{"formula": "Zn-Hf co-doped wurtzite AlN with 25% Zn and 25% Hf on the cation sites", "case": "cell and ions relaxed to zero stress, single Al24Zn12Hf12N48 SQS cell", "xc": "DFT (LDA)", "remark": "the same calculation in r2SCAN+rVV10 missed its lab check", "thickness-mode electromechanical coupling coefficient kt² [%]": 24.5}
{"formula": "wurtzite AlN with Ca on 4.17% of the cation sites and O on 4.17% of the anion sites", "case": "stress-free, one quasi-random Al46Ca2N46O2 cell", "xc": "DFT (LDA)", "remark": "the same calculation in r2SCAN+rVV10 missed its lab check", "thickness-mode electromechanical coupling coefficient kt² [%]": 9.4}
{"formula": "Gd-doped wurtzite AlN with Gd on 25% of cation sites", "case": "cell and ions relaxed to zero stress, single Al36Gd12N48 SQS cell", "xc": "hybrid DFT (HSE06)", "remark": "the same calculation in r2SCAN+rVV10 missed its lab check", "thickness-mode electromechanical coupling coefficient kt² [%]": 8.9}
{"formula": "Gd-doped wurtzite AlN with Gd on 33.3% of cation sites", "case": "(0001)-oriented film at +1% biaxial strain, single Al32Gd16N48 special quasirandom structure", "xc": "DFT (PBEsol)", "remark": "the same calculation in r2SCAN+rVV10 missed its lab check", "thickness-mode electromechanical coupling coefficient kt² [%]": 14.0}
{"formula": "wurtzite GaN with Gd on 33.3% of the cation sites", "case": "(0001) film at +3% biaxial strain, one quasi-random Ga32Gd16N48 cell", "xc": "DFT (PBEsol)", "remark": "not checked against measurements", "thickness-mode electromechanical coupling coefficient kt² [%]": 12.8}
{"formula": "wurtzite AlN with Gd on 33.3% of the cation sites", "case": "stress-free, one quasi-random Al32Gd16N48 cell", "xc": "hybrid DFT (HSE06)", "remark": "the same calculation in r2SCAN+rVV10 missed its lab check", "thickness-mode electromechanical coupling coefficient kt² [%]": 10.3}
{"formula": "Ca-Ti co-doped wurtzite GaN with 16.7% Ca and 16.7% Ti on the cation sites", "case": "(0001)-oriented film at -2% biaxial strain, single Ga32Ca8Ti8N48 special quasirandom structure", "xc": "DFT (LDA)", "remark": "not checked against measurements", "thickness-mode electromechanical coupling coefficient kt² [%]": 2.0}
{"formula": "B-doped wurtzite Al0.75Sc0.25N with B on 8.33% of cation sites", "case": "(0001)-oriented film at +2% biaxial strain, single Al32Sc12B4N48 special quasirandom structure", "xc": "DFT (LDA)", "remark": "the same calculation in r2SCAN+rVV10 missed its lab check", "thickness-mode electromechanical coupling coefficient kt² [%]": 32.1}
{"formula": "Zn-Nb co-doped wurtzite GaN with 4.17% Zn and 2.08% Nb on the cation sites", "case": "cell and ions relaxed to zero stress, single Ga45Zn2NbN48 SQS cell", "xc": "DFT (LDA)", "remark": "not checked against measurements", "thickness-mode electromechanical coupling coefficient kt² [%]": 1.8}
{"formula": "Ga-La co-doped wurtzite AlN with 8.33% Ga and 8.33% La on the cation sites", "case": "cell and ions relaxed to zero stress, single Al40Ga4La4N48 SQS cell", "xc": "r2SCAN+rVV10", "remark": "this method missed its lab check", "thickness-mode electromechanical coupling coefficient kt² [%]": 6.3}
{"formula": "Li-Hf co-doped wurtzite GaN with 4.17% Li and 8.33% Hf on the cation sites", "case": "cell and ions relaxed to zero stress, single Ga42Hf4Li2N48 SQS cell", "xc": "DFT (PBEsol)", "remark": "not checked against measurements", "thickness-mode electromechanical coupling coefficient kt² [%]": 2.8}
{"formula": "Dy-doped wurtzite GaN with Dy on 33.3% of cation sites", "case": "cell and ions relaxed to zero stress, single Ga32Dy16N48 SQS cell", "xc": "DFT (LDA)", "remark": "not checked against measurements", "thickness-mode electromechanical coupling coefficient kt² [%]": 10.1}
{"formula": "Gd-doped wurtzite AlN with Gd on 16.7% of cation sites", "case": "(0001)-oriented film at 0% biaxial strain, single Al40Gd8N48 special quasirandom structure", "xc": "DFT (LDA)", "remark": "the same calculation in r2SCAN+rVV10 missed its lab check", "thickness-mode electromechanical coupling coefficient kt² [%]": 9.3}
{"formula": "Zn-Ti co-doped wurtzite GaN with 16.7% Zn and 16.7% Ti on the cation sites", "case": "(0001)-oriented film at +2% biaxial strain, single Ga32Zn8Ti8N48 special quasirandom structure", "xc": "DFT (LDA)", "remark": "not checked against measurements", "thickness-mode electromechanical coupling coefficient kt² [%]": 5.9}
{"formula": "Zn-Ti co-doped wurtzite GaN with 8.33% Zn and 8.33% Ti on the cation sites", "case": "cell and ions relaxed to zero stress, single Ga40Zn4Ti4N48 SQS cell", "xc": "hybrid DFT (HSE06)", "remark": "not checked against measurements", "thickness-mode electromechanical coupling coefficient kt² [%]": 1.9}
{"formula": "In-doped wurtzite Ga0.75Sc0.25N with In on 4.17% of cation sites", "case": "cell and ions relaxed to zero stress, single Ga34Sc12In2N48 SQS cell", "xc": "r2SCAN+rVV10", "remark": "not checked against measurements", "thickness-mode electromechanical coupling coefficient kt² [%]": 7.3}
{"formula": "Zn-Hf co-doped wurtzite Al0.75Sc0.25N with 8.33% Zn and 8.33% Hf on the cation sites", "case": "cell and ions relaxed to zero stress, single Al28Sc12Hf4Zn4N48 SQS cell", "xc": "hybrid DFT (HSE06)", "remark": "the same calculation in r2SCAN+rVV10 missed its lab check", "thickness-mode electromechanical coupling coefficient kt² [%]": 21.3}
{"formula": "La-doped wurtzite AlN with La on 33.3% of cation sites", "case": "(0001)-oriented film at -3% biaxial strain, single Al32La16N48 special quasirandom structure", "xc": "r2SCAN+rVV10", "remark": "this method missed its lab check; functionals disagree widely", "thickness-mode electromechanical coupling coefficient kt² [%]": 0.3}
{"formula": "Gd-doped wurtzite Al0.75Sc0.25N with Gd on 12.5% of cation sites", "case": "cell and ions relaxed to zero stress, single Al30Sc12Gd6N48 SQS cell", "xc": "hybrid DFT (HSE06)", "remark": "the same calculation in r2SCAN+rVV10 missed its lab check", "thickness-mode electromechanical coupling coefficient kt² [%]": 19.0}
{"formula": "wurtzite GaN with Zn on 8.33% of the cation sites and Ti on 8.33% of the cation sites", "case": "(0001) film at -2% biaxial strain, one quasi-random Ga40Zn4Ti4N48 cell", "xc": "DFT (LDA)", "remark": "not checked against measurements", "thickness-mode electromechanical coupling coefficient kt² [%]": 0.9}
{"formula": "Ga-doped wurtzite Al0.67Sc0.33N with Ga on 16.7% of cation sites", "case": "(0001)-oriented film at -2% biaxial strain, single Al24Sc16Ga8N48 special quasirandom structure", "xc": "DFT (LDA)", "remark": "the same calculation in r2SCAN+rVV10 missed its lab check", "thickness-mode electromechanical coupling coefficient kt² [%]": 10.3}
{"formula": "wurtzite Al0.67Sc0.33N with Be on 8.33% of the cation sites and O on 8.33% of the anion sites", "case": "stress-free, one quasi-random Al28Sc16Be4N44O4 cell", "xc": "hybrid DFT (HSE06)", "remark": "the same calculation in r2SCAN+rVV10 missed its lab check; functionals disagree widely", "thickness-mode electromechanical coupling coefficient kt² [%]": 20.5}
{"formula": "wurtzite AlN:Mg,Zr (25 cation% Mg, 25 cation% Zr, dopants filling adjacent basal cation planes sequentially)", "case": "no applied stress or strain, modeled with an Al24Mg12Zr12N48 cell", "xc": "DFT (r2SCAN)", "remark": "the same calculation in r2SCAN+rVV10 missed its lab check", "thickness-mode electromechanical coupling coefficient kt² [%]": 8.4}
{"formula": "Y-doped wurtzite Al0.75Sc0.25N with Y on 8.33% of cation sites", "case": "(0001)-oriented film at +2% biaxial strain, single Al32Sc12Y4N48 special quasirandom structure", "xc": "DFT (PBEsol)", "remark": "the same calculation in r2SCAN+rVV10 missed its lab check", "thickness-mode electromechanical coupling coefficient kt² [%]": 30.2}